Q: What does HSE06 give for the Sn(Se) defect in monoclinic As2Se3 [C2/m, No. 12] (4i site, CN = 3 (As), d_avg = 2.64 Å, each μ equal to that of the pure element) (remark: not checked against measurements)?
A: The ΔH_f (E_F = E_VBM + E_g/2) is 1.00 eV, the defect charge state q (E_F at midgap) is 0.00 e, the ΔE_f(q = 0) with the Fermi energy at the VBM is 1.00 eV and the ΔE_f(q = -2) with the Fermi energy at the VBM is 2.41 eV.

Task: estimate the r2SCAN ΔSCF on HSE06 geometries result for an O atom (bonded to 3 Al at 1.78 to 1.89 Å; 2.9 Å from the defect's centre; 5.3 Å into the amorphous Al2O3 from the interface) at an O vacancy with added Cl (charge +1; 5.2 Å into the amorphous Al2O3 from the interface) in a stack of amorphous Al2O3 on an amorphous InGaZnO4 substrate (remark: atoms' shifts narrowly missed their lab check; one small model of the interface; the band offset between the layers probably has the wrong sign).
Answer: O 1s core-level shift with respect to the mean binding energy in the interior of a-InGaZnO4 without the defect 1.32 eV

Task: estimate the rev-vdW-DF2 result for the band of the torsion of SiH bonded to Ge (mixed with the bend of H bonded to two Si; one mode per cell) at the reacting site after the step SiH2Cl* → SiH* + HCl(g) (at two bonded surface atoms (Ge-SiH2Cl and Ge-H)) on otherwise H-covered Si(110) (1.3 nm² cell) (remark: not checked against measurements; the product may have lower forms).
Answer: infrared intensity per cell for polarization perpendicular to the surface 2.4 km/mol

Task: estimate the binary-encounter-Bethe (BEB) theory on Hartree-Fock orbitals with an ωB97M-V threshold result for gaseous RhMe(CO)4 (name: tetracarbonyl(methyl)rhodium) (remark: not checked against measurements; Hartree-Fock's electronic state may differ from DFT's).
Answer: maximum total ionisation cross section by electron impact 18.1 Å² and electron ionization (EI) cross-section peak energy 90 eV

Task: estimate the ωB97X-D3(BJ) result for gaseous TiHCl2 (name: dichlorohydridotitanium).
Answer: titanium–hydrogen distance 1.712 Å, center-to-ligand Ti-Cl separation 2.199 Å, angle Cl-Ti-Cl 128 deg and angle Cl-Ti-H 116 deg

Q: What does LAK + defect scattering theory give for the C(i) defect in orthorhombic Al2Ti [Cmmm, No. 65] (cell chosen so that a < b) (remark: not checked against measurements)?
A: The average residual resistivity per at.% over crystal directions, dilute limit is 13.5 μΩ cm per at.%.

Q: What does rev-vdW-DF2//r2SCAN+rVV10 give for the reaction Zn* + F* + Hhfac(g) → Zn(hfac)* + HF(g) at a top Zn atom (originally bonded to 5 F) on (110) surface of ZnF2 (1.65 nm² supercell) (remark: not checked against measurements)?
A: The reaction energy of the ligand's uptake is -0.26 eV.

Q: What does r2SCAN with HSE06 band edges give for the Zn(i) defect in paratellurite (TeO2) (under the most favourable growth conditions for the dopant, Δμ_Zn = -1.99 eV relative to the elemental phase) (remark: a lower state may be missing; not checked against measurements)?
A: The ΔE_f(q = +2) with the Fermi energy at the VBM is -2.26 eV, the ΔE_f(q = +1) with the Fermi energy at the VBM is 1.04 eV, the ΔE_f(q = 0) with the Fermi energy at the VBM is 2.97 eV and the ΔH_f (E_F = E_VBM + E_g/2) is 1.91 eV.

Q: What does r2SCAN+rVV10 give for a zero-bias MIM junction of FE Hf0.5Zr0.5O2(001) (Pca2_1) with W(110) on both sides (8 cation planes thick, ordered alloy, at -1% biaxial strain, bcc W strained to fit the film, abrupt single-domain model, polarization counted from cubic fluorite, at the interface that the polarization points away from) (remark: not checked against measurements)?
A: The areal density of Hf(film)–W(electrode) contacts is 15.5 per nm², the minimum d(Hf–W) across the interface (film Hf, electrode W) is 2.96 Å and the mean contact distance d(Hf_film–W_electrode) is 3.52 Å.

Task: estimate the transition-state theory on r2SCAN+rVV10 (no better than guessing on published processes) result for the initial uptake of MoF6 with no inhibitor on bare Mo(110) versus 4H-SiC(0001), with one OH on each top Si atom (precursor partial pressure 10 Pa) (remark: this method missed its lab check on sticking probabilities; first steps on ideal surfaces, not a film's selectivity; this approach missed its lab check on selectivity; uptake on Mo(110) may be too high; uptake on hydroxylated SiC may be too high).
Answer: log10 of the uptake rate on Mo(110) over that on hydroxylated SiC at 250 °C 4.2, log10 of the uptake rate on Mo(110) over that on hydroxylated SiC at 400 °C 4.3 and log10 of the uptake rate on Mo(110) over that on hydroxylated SiC at 550 °C 4.3

Task: estimate the PBE0-D3(BJ)/SMD//B3LYP-D4 result for the aqueous oxidation of the Si-Si bond of SiH(OSiH3)(SiH3)-SiH3 (a cluster model of silicon's native oxide) by peracetic acid (stepwise oxidative pathway, 1 M etchant, 3 added explicit waters) (remark: this method missed its lab check; the change with temperature is unreliable).
Answer: log10 of the Eyring rate constant per bond (s⁻¹) at 80 °C and 1 M etchant -0.3

Q: What does ωB97M-V//ωB97X-D3(BJ) give for the gas-phase dissociation AlCl(NMe2)2 → Al(NMe2)2 + Cl (remark: not checked against measurements)?
A: The D_0 is 5.37 eV.

Q: What does HSE06 give for the Ga(Hf) defect in monoclinic HfZrO4 [Pc, No. 7] (polar orthorhombic phase, Hf and Zr in alternate (001) planes, charge +1, spin 1, about C1 symmetry, nucleus: Zr with 7 O at 2.02 to 2.35 Å, 2.35 Å from the atom with the most spin) (remark: a lower, rearranged state exists; the isotropic part lacks core polarization)?
A: The Zr-91 spin-dipolar hyperfine constant A_dip (A∥ = A_iso + 2A_dip) is 0.22 MHz.

Q: What does LAK on r2SCAN geometries give for an O atom (bonded to 2 In and 2 Zn at 2.09 to 2.13 Å) in amorphous In-Zn oxide (In:Zn = 1:1) (defect-free, quenched sample 3) (remark: such values missed their lab check; a learned potential made the glass)?
A: The ¹⁷O quadrupolar coupling constant C_Q is 2.99 MHz.

Task: estimate the r2SCAN+rVV10 result for the reaction O-H* + Si2H6 → O-SiH2(SiH3)* + H2 (first ligand exchange) on amorphous SiO2 with 4.1 × 10¹⁴ OH groups/cm² (cell area 1.45 nm²) (remark: one patch of a glass that a learned potential made).
Answer: H-H distance at the transition state (a bond that the reaction forms) 1.04 Å, TS bond length of the new Si-O bond 1.82 Å, TS bond length of the new H-O bond 1.41 Å, O-H distance at the transition state (a bond that the reaction breaks, shorter of two) 1.07 Å, O-H distance at the transition state (a bond that the reaction breaks, longer of two) 1.17 Å and TS bond length of the scissile Si-H bond 1.73 Å

Task: estimate the rev-vdW-DF2//r2SCAN+rVV10 result for the reaction Al(NMe2)2* + F* → Al vacancy + AlF(NMe2)2(g) at a top Al atom (originally bonded to 5 F) on amorphous AlF3 (1.39 nm² supercell) (remark: not checked against measurements; one site of one small amorphous model).
Answer: energy change on desorption of the etch product 3.97 eV